1. Si2N2O [Cmc21], Ni on Si's site, charge -2, spin 1, about C1 symmetry, nucleus: Ni with 1 O at 1.88 Å and 3 N at 1.93 to 1.96 Å, part of the defect and with the most spin: hybrid DFT (HSE06) (remark: transition-metal guests' couplings missed their lab check; the orbital term is left out, and may be large) axial ⁶¹Ni hyperfine coupling b (A∥ = a + 2b) 10.5 MHz
2. amorphous In-Ga-Zn oxide (In:Ga:Zn = 5:1:3), In atom (bonded to 5 O at 2.08 to 2.21 Å), defect-free, quenched sample 6: LAK on r2SCAN geometries (remark: such values missed their lab check, which had only other elements; a learned potential made the glass) quadrupole coupling C_Q of ¹¹⁵In 287 MHz
3. β-gallium oxide [C2/m], vanadium replacing Ga, in its lowest form at each charge: DD-r2SCAN (remark: its two charges lie on unlike sites or axes; not checked against measurements) transition level above valence band (+2/+1) 2.11 eV, pressure coefficient of the transition level's height above the valence band (+2/+1) -16 meV/GPa, pressure coefficient of the transition level's depth below the conduction band (+2/+1) 61 meV/GPa
4. amorphous Ga-Zn oxide (Ga:Zn = 1:1), O atom (neighbours Zn at 1.94 Å (which has 4 O), Zn at 2.03 Å (4 O), Zn at 2.03 Å (4 O), Zn at 2.06 Å (3 O); 2.98 Å from the defect) at interstitial H (charge -1; as H on metal; nearest metals Zn at 1.7 Å, Zn at 1.8 Å, Zn at 2.3 Å, Zn at 2.4 Å and Zn at 2.7 Å): DFT (r2SCAN) (remark: such values missed their lab check; a learned potential made the glass; usually not the lowest form at this charge; includes a lasting rearrangement of the glass) quadrupole coupling C_Q of ¹⁷O -2.75 MHz, field-gradient asymmetry η 0.62
5. GaAs(100)-(2×2), ending in As-S pairs, recoil ejection of AsS from the surface, kick along the outward normal to the group AsS as a whole with ligands that it shared with its neighbours, which has 2 As-Ga and 2 S-Ga bonds to the surface and whose As is outermost, 1.28 nm² cell at 0 K: DFT (r2SCAN) (remark: not checked against measurements) frozen-atom removal energy (to take neutral AsS far away with every atom frozen) 7.09 eV
6. AB-type thermal ALD of Mo on Mo(110) (A = MoH2(EtCp)2, B = H<sub>2</sub>O), doses: 10 Pa for 2 s then 100 Pa for 10 s, with 5 s purges: a mean-field microkinetic model on r2SCAN+rVV10//rev-vdW-DF2 (worse than guessing on published processes) (remark: this model missed its lab check; the precursor already loosens a ligand as it lands; the model has no sink for the precursor's carbon, so any that stays limits growth; saturation is unsure, as dense layers rebuild the surface; no growth of Mo, with solid C favoured; that may be false, as this functional puts deposition too far uphill) net Mo growth per cycle (300 °C) 0.00 atoms/nm²
7. Ir(111) (clean surface), ordered monolayer of the phosphonic acid C10H6F17O3P (R-PO(OH)2 → RPO3H* + ½ H2, R = 1H,1H,2H,2H-perfluorodecyl), 2.62 molecules per nm², 1 per cell: BEEF-vdW on rev-vdW-DF2 geometries (remark: not checked against measurements; a thicker slab probably binds a little more strongly) reaction energy per molecule (from the uncoated surface and the gas, negative if favourable) -1.38 eV
8. amorphous In-Ga-Zn oxide (In:Ga:Zn = 1:1:2), H atom (of a hydroxyl; nearest O at 1.020 and 1.52 Å; its O has Zn at 1.96 Å (which has 4 O), Zn at 2.00 Å (5 O), In at 2.29 Å (6 O)) at interstitial H (charge +1; as a hydroxyl; nearest metals Zn at 2.4 Å, Zn at 2.4 Å, Zn at 2.5 Å, In at 2.7 Å and Zn at 2.8 Å): DFT (r2SCAN) (remark: such values missed their lab check, which had only other elements; a learned potential made the glass; includes a lasting rearrangement of the glass) quadrupole coupling C_Q of ²H 0.148 MHz, field-gradient asymmetry η 0.06
9. alpha-Al2O3 [R-3c], Mg on Al's site, charge -1, C3 symmetry, atom: the defect's Mg, with 6 O as neighbours: DFT (r2SCAN) single-atom (Einstein) wavenumber (stiffest axis, with all other atoms held) 451 cm-1, single-atom (Einstein) wavenumber (middle axis, with all other atoms held) 450 cm-1, single-atom (Einstein) wavenumber (softest axis, with all other atoms held) 402 cm-1
10. SiO2 [P3121], α-quartz structure, in shear on (0001) along [-12-10], other stresses relaxed: HSE06 on r2SCAN geometries (remark: the indices depend on the axes' setting, which may be turned 180° about c from the usual one; past the first instability in r2SCAN; on a coarse k-mesh that may miss the band edges) band gap (at r2SCAN's first peak of stress) 7.41 eV
11. theta-TaN(0001) terminated by Ta, ordered monolayer of the amine C6H7N (R-NH2 → RNH2*, R = phenyl), 3.84 molecules per nm², 2 per cell: BEEF-vdW on rev-vdW-DF2 geometries (remark: not checked against measurements) work function of the uncoated surface 5.25 eV
12. monoclinic hafnium oxide, In–Sn defect pair (In<sub>Hf</sub>–Sn<sub>Hf</sub>), charge 0, spin 1/2, about C1 symmetry, nucleus: O with 3 Hf at 2.04 to 2.19 Å, 2.68 Å from the atom with the most spin: hybrid DFT (HSE06) (remark: a lower, rearranged state exists) isotropic ¹⁷O hyperfine coupling a -12.0 MHz, axial ¹⁷O hyperfine coupling b (A∥ = a + 2b) -10.7 MHz, net spin on the atom (in its Voronoi cell) 0.060 electrons, net s spin on the atom (in its PAW sphere) 0.002 electrons, net p spin on the atom (in its PAW sphere) 0.055 electrons
13. a-In-Ga-O (cation ratio In:Ga = 1:5), In atom (neighbours O at 2.08, 2.10, 2.10, 2.17 and 2.38 Å; nearest metal Ga at 3.05 Å; 4.98 Å from the defect) at an O vacancy holding one H (charge 0; as H on metal; the missing O was bonded to 1 In and 2 Ga; nearest metals Ga at 1.8 Å, Ga at 2.2 Å, In at 2.2 Å, Ga at 2.9 Å and Ga at 3.3 Å): LAK on r2SCAN geometries (remark: not checked against measurements; a learned potential made the glass; it may ionize in a larger cell; the isotropic part lacks core polarization; this form is never the stable one in HSE06) isotropic ¹¹⁵In hyperfine coupling 173 MHz, principal ¹¹⁵In hyperfine value (smallest in size) 169 MHz, principal ¹¹⁵In hyperfine value (middle in size) 169 MHz, principal ¹¹⁵In hyperfine value (largest in size) 180 MHz
14. cubic diamond (carbon), substitutional Li, net spin 2 μB at charge +1 and 3 μB at charge 0: DD-r2SCAN (remark: the spin is unsure; such values missed their lab check) emission width at 0 K (electron capture at charge +1) 0.20 eV, emission width at 0 K (hole capture at charge 0) 0.16 eV
15. lone Fe adatom on H/Si(111) with every first-layer Si atom bearing one H, including any reaction with the surface: DFT-PBEsol (remark: the same calculation in r2SCAN+rVV10 missed its lab check; an atom lies within the surface; it reacts with the surface, and a lower structure may well be missing) binding energy against the free atom (positive if bound) 4.35 eV
16. beta-Si3N4 [P63/m], B on Si's site next to Mg on Si's site, charge 0, spin 1/2, about C1 symmetry, nucleus: Mg with 4 N at 1.90 to 2.06 Å, part of the defect, 2.06 Å from the atom with the most spin: r2SCAN on HSE06 geometries (remark: the isotropic part lacks core polarization) isotropic ²⁵Mg hyperfine coupling a 2.22 MHz, axial ²⁵Mg hyperfine coupling b (A∥ = a + 2b) -0.54 MHz
17. amorphous 1:2:1 indium-gallium-zinc oxide, O atom (bonded to 2 Ga and 1 Zn at 1.82 to 1.97 Å), defect-free, quenched sample 6: r2SCAN with semicore states (remark: such values missed their lab check; a learned potential made the glass) quadrupole coupling C_Q of ¹⁷O -4.15 MHz
18. a-Ga-Zn-O (cation ratio Ga:Zn = 5:1), Ga atom (bonded to 5 O; 3.84 Å from the defect) at an O vacancy holding one H (charge +1; as H on metal; the missing O was bonded to 3 Ga; nearest metals Ga at 1.7 Å, Ga at 1.8 Å, Ga at 2.6 Å, Ga at 3.3 Å and Ga at 3.4 Å): LAK on r2SCAN geometries (remark: such values missed their lab check; a learned potential made the glass; includes a lasting rearrangement of the glass) quadrupole coupling C_Q of ⁷¹Ga 6.4 MHz
19. gaseous CdBr2, name: cadmium dibromide: binary-encounter-Bethe (BEB) theory on G0W0 levels//ωB97X-D3(BJ) (remark: not checked against measurements) electron energy at the peak of the ionization cross section 65 eV
20. clean (110) facet of NiAl, ordered monolayer of the carboxylic acid C13H10O2 (R-COOH → RCOO* + ½ H2, R = biphenyl-4-yl): rev-vdW-DF2 (remark: not checked against measurements; a small difference, which magnifies errors) reaction energy per added molecule (on going from 3.46 to 4.33 per nm², negative if favourable) -2.7 eV
21. gaseous Si(vinyl)3, name: trivinylsilicon: binary-encounter-Bethe (BEB) theory on G0W0 levels//ωB97X-D3(BJ) (remark: this method missed its lab check) peak total electron-impact ionization cross section 19.7 Å²
22. a-Ga-Zn-O (cation ratio Ga:Zn = 2:1), Ga atom (bonded to 4 O; 3.66 Å from the defect) at an O vacancy (charge 0; the missing O was bonded to 2 Ga and 1 Zn; nearest metals Ga at 1.2 Å, Ga at 1.5 Å, Zn at 2.7 Å, Ga at 3.5 Å and Zn at 3.6 Å): DFT (r2SCAN) (remark: not checked against measurements; a learned potential made the glass; includes a lasting rearrangement of the glass; with the core hole its sign may differ) initial-state Ga 1s binding-energy shift (relative to its element's mean in the defect-free film) 0.41 eV, initial-state Ga 1s binding-energy shift (relative to the same atom without the defect) 0.26 eV
23. 4H-SiC [P63mc], vanadium (V, which isn't a vacancy) on Si's site next to interstitial H, 4H polytype, charge -2, spin 1, on the quasi-cubic site of Si, about Cs symmetry, nucleus: V with 1 H at 1.70 Å and 4 C at 2.05 to 2.10 Å, part of the defect and with the most spin: hybrid DFT (HSE06) (remark: transition-metal guests' couplings missed their lab check; the orbital term is left out, and may be large) principal ⁵¹V hyperfine value (smallest in size) -56.0 MHz, principal ⁵¹V hyperfine value (middle in size) -82.5 MHz, principal ⁵¹V hyperfine value (largest in size) -86.6 MHz, core-polarization part of the isotropic ⁵¹V hyperfine coupling -230 MHz
24. Si–O bond cleavage in Si(OH)<sub>2</sub>F-OSi(OH)<sub>3</sub> (a cluster model of SiO<sub>2</sub>) by HF in aqueous solution, 2 further explicit waters, etchant at 1 mol/L, an alternative to the lowest path found, associative path: DLPNO-CCSD(T)/CBS//B3LYP-D4 plus ωB97M-V/SMD solvation (remark: this method missed its lab check) Gibbs energy barrier at 25 °C (largest rise from the reactants or any minimum reached first) 53.3 kJ/mol